Computed values

At the hybrid DFT (HSE06) level, La2SnI2 in #164 shows a theoretical minimum direct band gap of 0.66 eV, a theoretical band gap including spin-orbit coupling of 0.27 eV and a theoretical smallest direct gap including spin–orbit coupling (SOC) of 0.62 eV.
According to hybrid DFT (HSE06), Li3Sc3HfSe8 in #166 has a theoretical minimum direct band gap of 1.77 eV, a theoretical band gap including spin-orbit coupling of 1.58 eV and a theoretical smallest direct gap including spin–orbit coupling (SOC) of 1.58 eV.
At the DFT (r2SCAN) level, CsCl-type PdBe shows a Drude plasma energy ħΩ_p of 7.35 eV, a square root of the mean-square Fermi velocity of 6.76 ×10⁵ m/s and a ρ_0 × λ of 7.88 ×10⁻¹⁶ Ω m².
According to DFT (r2SCAN), La2Ni4InSb3 in #115 has a Fermi-level DOS including spin-orbit effects of 0.49 per eV per atom.
At the r2SCAN+rVV10 shifted to the HSE06 gap level, C7H7ClO4 in #2 shows an index of refraction at 589 nm along a principal axis tilted 26° from a of 1.50, a refractive index at 589 nm for light polarized at 14° to b of 1.91 and a principal index of refraction at λ = 589 nm with vibration direction 18° from c of 2.00.
At the DFT (r2SCAN) level, ZnIn2Ga in #123 shows a Ga quadrupolar coupling magnitude of 2.34 MHz and a position of the highest-frequency peak in the gallium NQR spectrum of 1.17 MHz.
According to r2SCAN+U+rVV10, MoN2F4 in #2 has a bulk modulus of 18 GPa.
According to DFT (r2SCAN), Sr2Pt6SiP in #166 (remark: metallic, and in good metals electrons carry most of the heat) has a bulk modulus divided by modulus of rigidity of 3.63, a longitudinal sound velocity of 3.99 km/s, a transverse wave speed c_T of 1.79 km/s, a mean sound velocity v_m of 2.02 km/s, a Debye temperature T_D of 223 K and a κ_min of 0.58 W m⁻¹ K⁻¹.
According to DFT (r2SCAN), NaEuMnH6 in #216 has a spacing between the uppermost valence band and the next one of like spin of 0.00 eV and an energy distance to the opposite-spin VBM of 1.57 eV.
According to r2SCAN+rVV10, La3InSb in #69 has a net magnetization of 0.22 Bohr magnetons per atom.
According to DFT (r2SCAN), CaLa2BiO6 in #146 has an enthalpy of formation of -2.79 eV/atom.
At the DFT (r2SCAN) level, RhPtIn4 in P4/mmm shows a wavelength of the reflectance dip of 440 nm and a reflectivity at the bottom of the spectral dip of 40 %.